Relaxed structures from a DFT study of interstitial Mg at the perfect basal screw dislocation in AlN (P63mc)

They can include metastable forms and reference structures, such as a clean host or a free molecule. Learned potentials proposed many of the starting structures, and made any amorphous part.

The defect in the perfect supercell (Al288MgN288, charge +1, net moment 0.7 μB), relaxed in r2SCAN:
577
Lattice="16.144 -14.9349 0 16.144 14.9349 0 0 0 12.4276" pbc="T T T"
Al 14.339 -12.455 0.012
N 14.355 -10.557 0.001
N 19.761 -10.471 0.012
Al 12.556 -9.968 0.002
Al 17.932 -9.95 0.011
N 12.561 -8.071 0.001
N 17.937 -8.054 0.003
N 23.31 -8.073 -0.001
Al 8.982 -7.492 -0.001
Al 14.348 -7.464 0.005
Al 19.731 -7.465 0.004
N 8.985 -5.592 -0.001
N 14.355 -5.57 0.002
N 19.732 -5.57 0.001
N 25.106 -5.585 0
Al 7.196 -5.018 0.005
Al 12.563 -4.989 0.001
Al 17.939 -4.981 0.001
Al 23.316 -4.983 0.001
N 7.197 -3.117 0.009
N 12.563 -3.091 0
N 17.939 -3.083 0
N 23.315 -3.087 0
Al 8.994 -2.517 0.003
Al 14.357 -2.499 0
Al 19.731 -2.494 0.001
Al 25.107 -2.502 -0.001
N 8.994 -0.616 0.006
N 14.355 -0.6 0
N 19.732 -0.595 0
Al 7.221 -0.025 0.019
Al 12.564 -0.015 0.001
Al 17.94 -0.007 0
Al 23.318 -0.011 -0.001
N 7.167 1.871 0
N 12.556 1.885 -0.001
N 17.939 1.893 -0.001
N 23.321 1.889 -0.001
N 28.702 1.877 0.002
Al 8.971 2.471 -0.001
Al 14.35 2.476 -0.001
Al 19.732 2.479 -0.001
Al 25.115 2.472 0
N 8.959 4.368 -0.001
N 14.347 4.379 -0.001
N 25.119 4.372 0
Al 7.17 4.965 0.001
Al 12.549 4.956 -0.001
Al 17.938 4.968 -0.001
Al 23.326 4.959 -0.001
N 12.546 6.855 -0.001
N 17.938 6.88 -0.001
Al 8.962 7.451 0
Al 19.732 7.457 -0.001
Al 12.537 9.93 -0.001
Al 17.933 9.949 0.004
N 17.925 11.997 0.018
Al 14.328 12.412 0.001
Al 1.722 -0.893 0.121
Al 3.622 2.622 0.092
Al 17.048 -12.447 1.54
N 6.269 -0.612 1.541
N 27.803 -0.611 1.55
Al 4.478 -0.006 1.544
N 20.631 6.869 1.547
N 17.036 9.381 1.55
N 15.258 -13.065 1.55
N 11.665 -10.565 1.554
N 17.036 -10.541 1.566
Al 15.246 -9.957 1.559
Al 20.646 -9.921 1.581
N 9.874 -8.076 1.554
N 15.247 -8.061 1.554
N 20.632 -8.041 1.565
Al 11.667 -7.484 1.555
Al 17.041 -7.468 1.558
Al 22.426 -7.466 1.557
N 6.289 -5.596 1.554
N 11.67 -5.585 1.554
N 17.044 -5.572 1.556
N 22.422 -5.572 1.554
Al 9.879 -5.001 1.555
Al 15.251 -4.983 1.556
Al 20.628 -4.982 1.555
Al 25.999 -4.996 1.554
N 4.506 -3.117 1.564
N 9.879 -3.101 1.556
N 15.251 -3.086 1.554
N 20.627 -3.084 1.554
N 26 -3.097 1.553
Al 6.304 -2.517 1.559
Al 11.672 -2.505 1.555
Al 17.044 -2.495 1.554
Al 22.419 -2.497 1.554
Al 27.789 -2.512 1.554
N 11.669 -0.605 1.556
N 17.044 -0.595 1.553
N 22.422 -0.598 1.552
Al 9.882 -0.019 1.559
Al 15.251 -0.01 1.553
Al 20.629 -0.008 1.553
Al 26.006 -0.017 1.552
Al 31.366 -0.024 1.566
N 4.49 1.89 1.566
N 9.863 1.88 1.553
N 15.247 1.89 1.552
N 20.629 1.893 1.552
N 26.012 1.882 1.553
Al 6.291 2.478 1.565
Al 11.659 2.471 1.553
Al 17.041 2.478 1.552
Al 22.424 2.476 1.553
Al 27.802 2.472 1.555
N 6.278 4.375 1.559
N 11.652 4.369 1.552
N 17.04 4.382 1.551
N 22.425 4.377 1.552
Al 9.859 4.959 1.554
Al 15.244 4.962 1.553
Al 20.631 4.963 1.55
Al 26.015 4.959 1.554
N 9.856 6.858 1.553
N 15.245 6.869 1.553
Al 11.649 7.443 1.553
Al 22.434 7.438 1.553
Al 17.037 7.452 1.552
N 11.649 9.344 1.553
Al 15.205 9.893 1.558
Al 20.647 9.912 1.568
N 15.184 11.785 1.565
N 0.824 -0.736 1.661
Al 16.945 12.288 1.701
N 17.935 -13.065 3.098
Al 14.352 -12.464 3.107
N 14.354 -10.566 3.108
N 19.731 -10.557 3.109
Al 12.56 -9.973 3.108
Al 17.936 -9.956 3.113
N 12.563 -8.074 3.107
N 17.94 -8.061 3.112
N 23.314 -8.071 3.11
Al 8.978 -7.49 3.107
Al 14.354 -7.476 3.109
Al 19.73 -7.461 3.116
N 8.979 -5.589 3.106
N 14.357 -5.579 3.109
N 19.731 -5.568 3.111
N 25.105 -5.585 3.107
Al 7.189 -5.006 3.108
Al 12.565 -4.992 3.108
Al 17.938 -4.981 3.109
Al 23.315 -4.987 3.109
N 7.187 -3.102 3.107
N 12.565 -3.093 3.107
N 17.939 -3.083 3.107
N 23.313 -3.089 3.108
N 28.675 -3.108 3.112
Al 3.593 -2.527 3.113
Al 8.983 -2.512 3.107
Al 14.357 -2.499 3.107
Al 19.732 -2.495 3.107
Al 25.105 -2.504 3.107
N 3.579 -0.623 3.085
N 8.969 -0.611 3.104
N 14.355 -0.6 3.107
N 19.733 -0.596 3.106
N 25.11 -0.605 3.105
N 30.472 -0.62 3.11
Al 1.788 -0.024 3.112
Al 7.178 -0.022 3.105
Al 12.564 -0.015 3.108
Al 17.94 -0.008 3.106
Al 23.317 -0.012 3.106
Al 28.683 -0.018 3.109
N 7.176 1.876 3.11
N 12.555 1.885 3.107
N 17.939 1.893 3.105
N 23.321 1.887 3.106
N 28.703 1.88 3.106
Al 3.583 2.48 3.12
Al 8.972 2.47 3.109
Al 14.349 2.474 3.105
Al 19.733 2.478 3.105
Al 25.114 2.472 3.106
N 8.965 4.368 3.109
N 14.345 4.374 3.104
N 19.732 4.381 3.104
N 25.118 4.371 3.107
Al 7.178 4.967 3.113
Al 12.549 4.955 3.107
Al 17.937 4.961 3.105
Al 23.325 4.957 3.107
N 12.545 6.853 3.107
N 17.936 6.868 3.102
N 23.327 6.857 3.107
Al 14.337 7.432 3.113
Al 19.738 7.432 3.109
Al 8.964 7.452 3.109
N 14.332 9.329 3.116
N 19.741 9.333 3.11
Al 12.537 9.927 3.111
Al 17.948 9.89 3.132
Al 14.309 12.416 3.122
N 17.954 11.782 3.151
N 0.889 -0.625 4.648
Al 4.487 -0.028 4.65
N 15.249 -13.063 4.661
Al 17.036 -12.462 4.658
N 11.666 -10.565 4.661
N 17.045 -10.567 4.665
Al 15.249 -9.97 4.661
Al 20.628 -9.964 4.665
N 9.874 -8.076 4.66
N 15.252 -8.072 4.661
N 20.625 -8.069 4.665
Al 11.667 -7.485 4.66
Al 17.042 -7.473 4.663
Al 22.419 -7.476 4.663
N 6.287 -5.591 4.658
N 11.669 -5.586 4.66
N 17.044 -5.576 4.663
N 22.418 -5.579 4.662
Al 9.877 -5 4.659
Al 15.252 -4.986 4.661
Al 20.627 -4.981 4.663
Al 25.998 -4.997 4.662
N 4.494 -3.106 4.657
N 9.876 -3.099 4.658
N 15.253 -3.088 4.66
N 20.627 -3.084 4.662
N 25.995 -3.098 4.662
Al 6.29 -2.517 4.658
Al 11.669 -2.506 4.659
Al 17.044 -2.494 4.66
Al 22.419 -2.498 4.661
Al 27.782 -2.511 4.663
N 6.276 -0.615 4.655
N 11.663 -0.606 4.659
N 17.044 -0.595 4.66
N 22.422 -0.599 4.66
N 27.79 -0.611 4.659
Al 9.871 -0.02 4.658
Al 15.252 -0.01 4.659
Al 20.629 -0.009 4.66
Al 26 -0.016 4.66
Al 31.377 -0.028 4.655
N 4.481 1.872 4.661
N 9.865 1.879 4.661
N 15.247 1.89 4.659
N 20.629 1.891 4.659
N 26.012 1.883 4.66
Al 6.279 2.471 4.661
Al 11.659 2.47 4.66
Al 17.041 2.476 4.659
Al 22.424 2.473 4.66
Al 27.804 2.473 4.66
N 6.274 4.369 4.662
N 11.654 4.369 4.661
N 17.04 4.377 4.659
N 22.426 4.372 4.659
Al 9.862 4.959 4.662
Al 15.242 4.952 4.661
Al 20.633 4.955 4.66
Al 26.015 4.959 4.66
N 15.239 6.85 4.662
N 9.856 6.857 4.662
N 20.635 6.855 4.66
Al 11.649 7.442 4.662
Al 17.032 7.427 4.664
Al 22.43 7.441 4.659
N 11.645 9.341 4.662
N 17.028 9.324 4.665
Al 15.235 9.918 4.662
Al 20.64 9.924 4.661
N 15.239 11.824 4.658
Al 17.032 12.408 4.674
N 17.937 -13.065 6.224
Al 14.35 -12.463 6.211
N 14.358 -10.567 6.217
N 19.731 -10.566 6.218
Al 12.561 -9.973 6.214
Al 17.937 -9.97 6.217
N 12.565 -8.075 6.213
N 17.937 -8.073 6.218
N 23.312 -8.074 6.216
Al 8.978 -7.49 6.212
Al 14.356 -7.48 6.213
Al 19.729 -7.472 6.215
N 8.979 -5.589 6.211
N 14.358 -5.581 6.214
N 19.731 -5.575 6.215
N 25.104 -5.586 6.215
Al 7.189 -5.005 6.209
Al 12.566 -4.993 6.212
Al 17.939 -4.979 6.213
Al 23.313 -4.989 6.215
N 7.186 -3.103 6.208
N 12.566 -3.094 6.21
N 17.94 -3.082 6.214
N 23.313 -3.091 6.215
N 28.685 -3.105 6.211
Al 3.592 -2.526 6.204
Al 8.982 -2.513 6.21
Al 14.357 -2.498 6.212
Al 19.732 -2.493 6.214
Al 25.103 -2.504 6.215
N 3.583 -0.62 6.211
N 8.972 -0.611 6.212
N 14.356 -0.599 6.212
N 19.733 -0.594 6.214
N 25.11 -0.605 6.215
N 30.472 -0.621 6.201
Al 1.791 -0.025 6.167
Al 7.181 -0.024 6.206
Al 12.564 -0.015 6.21
Al 17.94 -0.008 6.214
Al 23.317 -0.012 6.214
Al 28.682 -0.02 6.208
N 7.173 1.875 6.213
N 12.555 1.884 6.214
N 17.938 1.892 6.214
N 23.321 1.887 6.213
N 28.703 1.879 6.214
Al 3.587 2.474 6.206
Al 8.97 2.47 6.213
Al 14.349 2.471 6.214
Al 19.733 2.474 6.213
Al 25.114 2.472 6.213
N 8.963 4.368 6.215
N 14.345 4.37 6.215
N 19.733 4.374 6.213
N 25.118 4.371 6.213
Al 7.173 4.964 6.214
Al 12.55 4.955 6.214
Al 17.939 4.955 6.214
Al 23.325 4.957 6.212
N 12.546 6.855 6.215
N 17.939 6.856 6.214
N 23.327 6.857 6.211
Al 14.338 7.436 6.212
Al 19.736 7.436 6.211
Al 8.962 7.45 6.215
N 14.336 9.337 6.211
N 19.735 9.339 6.21
Al 12.541 9.928 6.213
Al 17.939 9.906 6.205
N 17.945 11.807 6.201
Al 14.327 12.413 6.206
N 0.841 -0.669 7.667
Al 31.348 -0.026 7.743
Al 17.013 12.363 7.715
N 15.251 -13.064 7.773
Al 17.039 -12.473 7.777
N 11.664 -10.565 7.766
N 17.05 -10.579 7.78
Al 15.249 -9.969 7.769
Al 20.631 -9.957 7.761
N 9.874 -8.077 7.764
N 15.254 -8.072 7.769
N 20.626 -8.066 7.769
Al 11.666 -7.484 7.764
Al 17.041 -7.462 7.763
Al 22.421 -7.476 7.769
N 6.286 -5.593 7.761
N 11.671 -5.585 7.765
N 17.043 -5.57 7.766
N 22.418 -5.579 7.769
Al 9.88 -5.002 7.762
Al 15.251 -4.981 7.765
Al 20.628 -4.979 7.766
Al 25.999 -4.997 7.767
N 4.495 -3.102 7.758
N 9.882 -3.102 7.758
N 15.251 -3.085 7.766
N 20.627 -3.083 7.767
N 26 -3.097 7.767
Al 6.296 -2.522 7.758
Al 11.673 -2.506 7.762
Al 17.044 -2.494 7.767
Al 22.419 -2.496 7.768
Al 27.789 -2.511 7.764
N 6.28 -0.617 7.77
N 11.671 -0.606 7.763
N 17.044 -0.595 7.767
N 22.422 -0.598 7.768
N 27.803 -0.61 7.769
Al 4.494 -0.02 7.752
Al 9.884 -0.019 7.756
Al 15.251 -0.011 7.767
Al 20.629 -0.008 7.768
Al 26.006 -0.017 7.768
N 4.486 1.877 7.763
N 9.862 1.88 7.768
N 15.247 1.889 7.768
N 20.63 1.892 7.768
N 26.011 1.882 7.766
Al 6.287 2.473 7.762
Al 11.659 2.471 7.767
Al 17.041 2.476 7.768
Al 22.425 2.474 7.767
Al 27.801 2.471 7.765
N 6.273 4.368 7.77
N 11.652 4.369 7.768
N 17.04 4.378 7.769
N 22.426 4.374 7.766
Al 9.86 4.958 7.768
Al 15.243 4.956 7.767
Al 20.633 4.957 7.766
Al 26.014 4.959 7.765
N 9.856 6.857 7.769
N 15.241 6.857 7.766
N 20.634 6.858 7.765
Al 11.649 7.444 7.767
Al 17.034 7.436 7.763
Al 22.43 7.439 7.763
N 11.648 9.344 7.767
N 17.032 9.341 7.762
Al 15.228 9.913 7.762
Al 20.641 9.923 7.755
N 15.226 11.815 7.761
Al 1.727 -0.152 9.136
Al 14.334 -12.456 9.315
N 14.349 -10.559 9.32
N 19.728 -10.553 9.327
Al 12.553 -9.969 9.318
Al 17.937 -9.925 9.31
N 12.562 -8.071 9.319
N 23.311 -8.076 9.324
N 17.942 -8.045 9.316
Al 8.981 -7.493 9.318
Al 14.35 -7.466 9.315
Al 19.734 -7.453 9.316
N 8.986 -5.593 9.317
N 14.356 -5.572 9.317
N 19.732 -5.564 9.32
N 25.105 -5.585 9.321
Al 7.197 -5.019 9.308
Al 12.563 -4.99 9.318
Al 17.938 -4.978 9.321
Al 23.315 -4.985 9.32
N 7.205 -3.119 9.299
N 12.563 -3.091 9.319
N 17.938 -3.082 9.32
N 23.314 -3.088 9.32
N 28.688 -3.101 9.318
Al 3.601 -2.54 9.3
Al 8.998 -2.518 9.31
Al 14.357 -2.499 9.32
Al 19.731 -2.494 9.321
Al 25.106 -2.503 9.32
N 3.573 -0.606 9.345
N 9 -0.616 9.31
N 14.355 -0.599 9.32
N 19.733 -0.595 9.321
N 25.113 -0.604 9.321
N 30.507 -0.612 9.325
Al 7.229 -0.026 9.292
Al 12.564 -0.015 9.319
Al 17.94 -0.008 9.321
Al 23.319 -0.011 9.321
Al 28.696 -0.02 9.322
N 7.163 1.87 9.326
N 12.555 1.884 9.32
N 17.939 1.893 9.321
N 23.321 1.888 9.321
N 28.699 1.878 9.319
Al 3.611 2.512 9.28
Al 8.969 2.47 9.323
Al 14.349 2.474 9.321
Al 19.732 2.479 9.321
Al 25.115 2.473 9.32
N 8.96 4.367 9.323
N 14.346 4.376 9.322
N 19.732 4.383 9.322
N 25.118 4.372 9.32
Al 7.171 4.962 9.322
Al 12.55 4.956 9.321
Al 17.937 4.964 9.322
Al 23.325 4.959 9.319
N 12.547 6.856 9.321
N 17.936 6.873 9.323
N 23.327 6.86 9.318
Al 14.339 7.437 9.317
Al 19.737 7.439 9.314
Al 8.962 7.451 9.321
N 14.337 9.338 9.318
N 19.738 9.345 9.312
Al 12.541 9.931 9.318
Al 17.944 9.907 9.3
N 17.945 11.823 9.28
Al 14.325 12.419 9.308
N 17.942 -13.124 9.38
N 4.524 -3.11 10.844
N 0.947 -0.644 10.845
Al 4.681 -0.153 10.836
Al 16.989 12.34 10.775
N 15.234 -13.044 10.875
Al 16.944 -12.313 10.892
N 11.666 -10.564 10.875
N 17.018 -10.471 10.855
Al 15.217 -9.922 10.871
Al 20.637 -9.926 10.87
N 9.875 -8.077 10.873
N 15.239 -8.041 10.874
N 20.629 -8.045 10.868
Al 11.667 -7.482 10.873
Al 17.04 -7.466 10.876
Al 22.424 -7.464 10.874
N 6.294 -5.589 10.871
N 11.671 -5.583 10.873
N 17.044 -5.57 10.874
N 22.421 -5.572 10.875
Al 9.879 -5.002 10.872
Al 15.25 -4.984 10.874
Al 20.628 -4.979 10.876
Al 25.999 -4.996 10.873
N 9.877 -3.1 10.872
N 15.251 -3.086 10.874
N 20.627 -3.082 10.875
N 26.002 -3.096 10.873
Al 6.351 -2.569 10.862
Al 11.672 -2.505 10.873
Al 17.043 -2.494 10.875
Al 22.419 -2.496 10.874
Al 27.791 -2.51 10.873
N 6.399 -0.666 10.866
N 11.67 -0.606 10.873
N 17.043 -0.595 10.874
N 22.422 -0.597 10.874
N 27.805 -0.61 10.874
Al 9.882 -0.022 10.873
Al 15.251 -0.01 10.874
Al 20.629 -0.008 10.874
Al 26.008 -0.016 10.874
Al 31.398 -0.005 10.879
N 4.431 1.811 10.9
N 9.862 1.877 10.874
N 15.247 1.891 10.874
N 20.63 1.893 10.874
N 26.013 1.883 10.874
Al 6.271 2.461 10.88
Al 11.659 2.47 10.874
Al 17.041 2.479 10.874
Al 22.424 2.477 10.874
Al 27.803 2.472 10.875
N 6.261 4.355 10.875
N 11.652 4.369 10.874
N 17.04 4.382 10.875
N 22.424 4.379 10.873
Al 9.86 4.96 10.875
Al 15.245 4.962 10.873
Al 20.631 4.966 10.875
Al 26.015 4.959 10.874
N 9.856 6.858 10.874
N 15.248 6.868 10.873
N 20.632 6.875 10.876
Al 11.649 7.445 10.873
Al 22.436 7.44 10.873
Al 17.038 7.456 10.875
N 11.648 9.345 10.872
N 17.041 9.388 10.879
Al 15.219 9.913 10.871
Al 20.65 9.909 10.855
N 15.222 11.819 10.867
Mg 2.558 0.852 11.108
N 17.958 -12.842 12.395
N 28.687 -3.102 12.426
Al 3.699 -2.595 12.416
N 3.587 -0.645 12.367
N 25.112 -0.603 12.426
N 30.51 -0.62 12.422
Al 28.698 -0.022 12.426
N 19.731 4.383 12.426
N 23.329 6.86 12.426
Al 14.336 7.435 12.425
N 14.332 9.334 12.422
N 19.726 9.389 12.424
